Computed values

| crystal | space group | case | functional | remark | result |
|---|---|---|---|---|---|
| Sr<sub>2</sub>VO<sub>4</sub>I | #57 | (010)-oriented surface | r²SCAN | perhaps lowered by a distortion | surface energy 0.45 J/m² |
| HfB<sub>2</sub>O<sub>5</sub> | #15 | - | r²SCAN | - | net magnetic moment 0.00 μB per atom |
| Ir<sub>6</sub>BeZnGa<sub>4</sub> | #99 | - | GGA-PBEsol | - | shear modulus 104 GPa; Young's modulus 274 GPa |
| KAg<sub>2</sub>SbS<sub>4</sub> | #121 | - | r²SCAN+rVV10 | - | formation energy -0.48 eV per atom |
| MgBeTe<sub>2</sub> | #33 | - | r²SCAN+rVV10 | - | density 4.36 g/cm³; energy above competing phases 37 meV/atom; cohesive energy 3.39 eV/atom |
| MgNiCuSn | #216 | (110)-oriented surface | RPBE | - | adsorption energy of H by RPBE -0.31 eV |
| Hf2ReCo | Fm-3m | (110) surface | r²SCAN | - | surface energy 2.57 J/m² |
| TaB | #141 | - | r²SCAN | - | shear modulus 216 GPa; Young's modulus 524 GPa |
| SrSnF<sub>6</sub> | #84 | (102)-oriented surface, against: CdTe | HSE06, as a correction to r²SCAN+rVV10 | - | ionisation energy by HSE06 11.06 eV; electron affinity by HSE06 3.63 eV |
| Ag<sub>2</sub>O(SO<sub>4</sub>)<sub>2</sub> | #109 | - | r²SCAN | - | net magnetic moment 0.00 μB per atom |
| CuVO<sub>3</sub> | #161 | - | r²SCANh | - | volume 9.9 Å³ per atom |
| Zn3TeO6 | R-3 | - | G₀W₀@r²SCAN (with r²SCAN's spin-orbit coupling added) | - | calculated least direct gap by G0W0 with spin-orbit coupling 4.00 eV; calculated excess of the least direct gap over the band gap by G0W0 with spin-orbit coupling 0.17 eV |
| In16OsMo7O48 | Cmmm | - | r²SCANh | - | calculated band gap 1.23 eV |
| Rb2Co3Ga13 | Amm2 | - | r²SCAN+rVV10 | - | net magnetic moment 0.00 μB per atom |
| LaSb<sub>3</sub>O<sub>6</sub>(PO<sub>4</sub>)<sub>2</sub> | #166 | - | r²SCAN+rVV10 | - | calculated band gap 3.44 eV |
| α2-Au<sub>3</sub>Zn | - | - | r²SCAN | - | density 16.39 g/cm³; energy above competing phases -19 meV/atom; cohesive energy 3.08 eV/atom; states at Fermi level 0.20 per eV per atom |
| Ba<sub>3</sub>Ti<sub>2</sub>Ta<sub>2</sub>O<sub>12</sub> | #224 | - | HSE | - | net magnetic moment 0.00 μB per atom |
| AlB<sub>12</sub>C<sub>6</sub>N<sub>10</sub> | #38 | - | r²SCAN | - | calculated band gap 1.03 eV |
| SrZn3S4 | I-42m | - | r²SCAN+rVV10 | - | volume 20.8 Å³ per atom |
| MgSi<sub>4</sub>C<sub>3</sub>N<sub>2</sub> | #119 | (001)-oriented surface | r²SCAN+rVV10 | - | surface energy 3.07 J/m² |
| Ni2ZnSi3 | R3m | - | r²SCAN | - | net magnetic moment 0.00 μB per atom |
| Sr<sub>10</sub>As<sub>2</sub>Se<sub>7</sub> | #58 | - | r²SCAN, with the LDA for the positron | - | positron lifetime in the perfect crystal 244 ps |
| ZrTiSe<sub>4</sub> | #10 | - | rev-vdW-DF2 | - | density 5.41 g/cm³; energy above competing phases 19 meV/atom; states at Fermi level 0.19 per eV per atom |
| cupromolybdite (Cu<sub>3</sub>Mo<sub>2</sub>O<sub>9</sub>) | - | (102)-oriented surface | r²SCAN | may be polar | surface energy 0.40 J/m² |